First-principles data

gaseous RuBr(CO)2, name: bromodicarbonylruthenium
functional: binary-encounter-Bethe (BEB) theory on Hartree-Fock orbitals with an ωB97M-V threshold
remark: not checked against measurements
electron-impact TICS at 10 eV: 0.0579 Å²
electron-impact TICS at 12 eV: 0.735 Å²

gaseous GaCl2(NH3), name: amminedichlorogallium
functional: binary-encounter-Bethe (BEB) theory on G0W0 levels//ωB97X-D3(BJ)
remark: not checked against measurements
electron-impact TICS at 10 eV: 0.247 Å²
electron-impact TICS at 12 eV: 0.866 Å²
electron-impact TICS at 15 eV: 2.92 Å²
electron-impact TICS at 20 eV: 5.98 Å²
electron-impact TICS at 30 eV: 9.97 Å²
electron-impact TICS at 50 eV: 13.0 Å²

gaseous Ge(OH)(dmap), name: (1-dimethylamino-2-propoxo)(hydroxo)germanium
functional: binary-encounter-Bethe (BEB) theory on G0W0 levels//ωB97X-D3(BJ)
remark: not checked against measurements
electron-impact TICS at 10 eV: 0.358 Å²
electron-impact TICS at 12 eV: 1.28 Å²
electron-impact TICS at 15 eV: 3.51 Å²
electron-impact TICS at 20 eV: 8.61 Å²
electron-impact TICS at 30 eV: 16.2 Å²
electron-impact TICS at 50 eV: 22.6 Å²

gaseous Ru(EtCp)Me(CO)2, name: dicarbonyl(ethylcyclopentadienyl)(methyl)ruthenium
functional: binary-encounter-Bethe (BEB) theory on Hartree-Fock orbitals with an ωB97M-V threshold
remark: not checked against measurements
electron-impact TICS at 10 eV: 0.590 Å²
electron-impact TICS at 12 eV: 1.62 Å²

gaseous GeCl2(NMe3), name: dichloro(trimethylamine)germanium
functional: binary-encounter-Bethe (BEB) theory on G0W0 levels//ωB97X-D3(BJ)
remark: not checked against measurements
electron-impact TICS at 10 eV: 0.226 Å²
electron-impact TICS at 12 eV: 1.21 Å²
electron-impact TICS at 15 eV: 3.90 Å²
electron-impact TICS at 20 eV: 9.00 Å²
electron-impact TICS at 30 eV: 16.1 Å²
electron-impact TICS at 50 eV: 21.5 Å²

gaseous Sb(NHMe)3, name: tris(methylamido)antimony
functional: binary-encounter-Bethe (BEB) theory on Hartree-Fock orbitals with an ωB97M-V threshold
remark: not checked against measurements
electron-impact TICS at 10 eV: 0.499 Å²
electron-impact TICS at 12 eV: 1.45 Å²
electron-impact TICS at 15 eV: 3.31 Å²
electron-impact TICS at 20 eV: 7.48 Å²
electron-impact TICS at 30 eV: 13.7 Å²
electron-impact TICS at 50 eV: 18.8 Å²

gaseous In(iPr)3, name: triisopropylindium
functional: binary-encounter-Bethe (BEB) theory on G0W0 levels//ωB97X-D3(BJ)
remark: not checked against measurements
electron-impact TICS at 10 eV: 0.786 Å²
electron-impact TICS at 12 eV: 1.70 Å²
electron-impact TICS at 15 eV: 5.15 Å²
electron-impact TICS at 20 eV: 12.5 Å²
electron-impact TICS at 30 eV: 22.9 Å²
electron-impact TICS at 50 eV: 31.1 Å²

gaseous Cu(thd)2, name: bis(2,2,6,6-tetramethyl-3,5-heptanedionato)copper
functional: binary-encounter-Bethe (BEB) theory on Hartree-Fock orbitals with an ωB97M-V threshold
remark: not checked against measurements
electron-impact TICS at 10 eV: 0.518 Å²
electron-impact TICS at 12 eV: 1.38 Å²
electron-impact TICS at 15 eV: 5.20 Å²
electron-impact TICS at 20 eV: 17.1 Å²
electron-impact TICS at 30 eV: 36.2 Å²
electron-impact TICS at 50 eV: 53.8 Å²

gaseous NsBu2, name: di-sec-butylaminyl radical
functional: binary-encounter-Bethe (BEB) theory on G0W0 levels//ωB97X-D3(BJ)
remark: not checked against measurements
electron-impact TICS at 10 eV: 0.0942 Å²
electron-impact TICS at 12 eV: 0.528 Å²
electron-impact TICS at 15 eV: 2.90 Å²
electron-impact TICS at 20 eV: 8.70 Å²
electron-impact TICS at 30 eV: 17.3 Å²
electron-impact TICS at 50 eV: 24.2 Å²

gaseous BF(NH2)2, name: diaminofluoroborane
functional: binary-encounter-Bethe (BEB) theory on G0W0 levels//ωB97X-D3(BJ)
remark: not checked against measurements
electron-impact TICS at 10 eV: 0.00620 Å²
electron-impact TICS at 12 eV: 0.258 Å²
electron-impact TICS at 15 eV: 0.834 Å²
electron-impact TICS at 20 eV: 2.25 Å²
electron-impact TICS at 30 eV: 4.79 Å²
electron-impact TICS at 50 eV: 7.25 Å²

gaseous NiCl, name: nickel monochloride
functional: binary-encounter-Bethe (BEB) theory on Hartree-Fock orbitals with an ωB97M-V threshold
remark: not checked against measurements; its ionization threshold is unsure; an electronic state is unsure
electron-impact TICS at 10 eV: 0.0875 Å²
electron-impact TICS at 12 eV: 0.575 Å²
electron-impact TICS at 15 eV: 1.64 Å²

gaseous Sb(SiH3), name: (silyl)antimony
functional: binary-encounter-Bethe (BEB) theory on G0W0 levels//ωB97X-D3(BJ)
remark: not checked against measurements
electron-impact TICS at 10 eV: 0.508 Å²
electron-impact TICS at 12 eV: 1.60 Å²
electron-impact TICS at 15 eV: 3.42 Å²
electron-impact TICS at 20 eV: 6.08 Å²
electron-impact TICS at 30 eV: 9.04 Å²
electron-impact TICS at 50 eV: 10.3 Å²

gaseous MoMeCl3, name: trichloro(methyl)molybdenum
functional: binary-encounter-Bethe (BEB) theory on G0W0 levels//ωB97X-D3(BJ)
remark: not checked against measurements
electron-impact TICS at 10 eV: 0.146 Å²
electron-impact TICS at 12 eV: 0.482 Å²
electron-impact TICS at 15 eV: 2.81 Å²
electron-impact TICS at 20 eV: 7.47 Å²
electron-impact TICS at 30 eV: 13.4 Å²
electron-impact TICS at 50 eV: 17.9 Å²

gaseous nOctSH, name: 1-octanethiol
functional: binary-encounter-Bethe (BEB) theory on G0W0 levels//ωB97X-D3(BJ)
remark: not checked against measurements
electron-impact TICS at 10 eV: 0.158 Å²
electron-impact TICS at 12 eV: 0.754 Å²
electron-impact TICS at 15 eV: 3.76 Å²
electron-impact TICS at 20 eV: 10.1 Å²
electron-impact TICS at 30 eV: 19.3 Å²
electron-impact TICS at 50 eV: 26.4 Å²

gaseous InMe2(CF3), name: dimethyl(trifluoromethyl)indium
functional: binary-encounter-Bethe (BEB) theory on Hartree-Fock orbitals with an ωB97M-V threshold
remark: not checked against measurements
electron-impact TICS at 10 eV: 0.0165 Å²

gaseous BMeBr, name: bromo(methyl)boron
functional: binary-encounter-Bethe (BEB) theory on G0W0 levels//ωB97X-D3(BJ)
remark: not checked against measurements
electron-impact TICS at 10 eV: 0.230 Å²
electron-impact TICS at 12 eV: 0.592 Å²
electron-impact TICS at 15 eV: 1.77 Å²
electron-impact TICS at 20 eV: 4.14 Å²
electron-impact TICS at 30 eV: 7.16 Å²
electron-impact TICS at 50 eV: 9.28 Å²

gaseous PdCl2(cod), name: dichloro(1,5-cyclooctadiene)palladium
functional: binary-encounter-Bethe (BEB) theory on Hartree-Fock orbitals with an ωB97M-V threshold
remark: not checked against measurements
electron-impact TICS at 10 eV: 0.325 Å²
electron-impact TICS at 12 eV: 1.67 Å²
electron-impact TICS at 15 eV: 4.55 Å²
electron-impact TICS at 20 eV: 10.5 Å²
electron-impact TICS at 30 eV: 19.4 Å²
electron-impact TICS at 50 eV: 27.3 Å²

gaseous Y(iPr)Cl2, name: dichloro(isopropyl)yttrium
functional: binary-encounter-Bethe (BEB) theory on Hartree-Fock orbitals with an ωB97M-V threshold
remark: not checked against measurements
electron-impact TICS at 10 eV: 0.302 Å²
electron-impact TICS at 12 eV: 0.720 Å²
electron-impact TICS at 15 eV: 2.99 Å²
electron-impact TICS at 20 eV: 7.30 Å²
electron-impact TICS at 30 eV: 13.0 Å²
electron-impact TICS at 50 eV: 17.6 Å²

gaseous Ga(vinyl), name: vinylgallium
functional: binary-encounter-Bethe (BEB) theory on G0W0 levels//ωB97X-D3(BJ)
remark: not checked against measurements
electron-impact TICS at 10 eV: 0.440 Å²
electron-impact TICS at 12 eV: 1.13 Å²
electron-impact TICS at 15 eV: 2.34 Å²
electron-impact TICS at 20 eV: 4.31 Å²
electron-impact TICS at 30 eV: 6.85 Å²
electron-impact TICS at 50 eV: 8.71 Å²

gaseous GaCl(NH2)2, name: diamidochlorogallium
functional: binary-encounter-Bethe (BEB) theory on G0W0 levels//ωB97X-D3(BJ)
remark: not checked against measurements
electron-impact TICS at 10 eV: 0.0206 Å²
electron-impact TICS at 12 eV: 0.472 Å²
electron-impact TICS at 15 eV: 1.94 Å²
electron-impact TICS at 20 eV: 4.50 Å²
electron-impact TICS at 30 eV: 8.01 Å²
electron-impact TICS at 50 eV: 10.9 Å²

gaseous Ir(OH)2, name: dihydroxoiridium
functional: binary-encounter-Bethe (BEB) theory on Hartree-Fock orbitals with an ωB97M-V threshold
remark: not checked against measurements; a ground state's spin is unsure; spin-contaminated
electron-impact TICS at 10 eV: 0.0615 Å²

gaseous Sn(SH)3, name: tris(sulfanyl)tin
functional: binary-encounter-Bethe (BEB) theory on G0W0 levels//ωB97X-D3(BJ)
remark: not checked against measurements
electron-impact TICS at 10 eV: 0.296 Å²
electron-impact TICS at 12 eV: 1.76 Å²
electron-impact TICS at 15 eV: 4.62 Å²
electron-impact TICS at 20 eV: 9.06 Å²
electron-impact TICS at 30 eV: 14.3 Å²
electron-impact TICS at 50 eV: 17.3 Å²